When Cu<sub>2</sub>NiSn (space group Amm2) (+2% isotropic strain within the (001) plane) is calculated with PBEsol, the a-axis lattice constant is 4.338 Å, the cell length b is 5.539 Å, the lattice parameter c is 9.023 Å, the theoretical density is 9.330 g/cc, the average distance from each atom to its closest neighbor is 2.557 Å and the shortest center-to-vertex distance in the Sn coordination polyhedron is 2.641 Å.